With optPBE-vdW, we obtain for orthorhombic MoPtRuW [Pmmm, No. 47] an atomic volume of 15.3 Å^3/atom.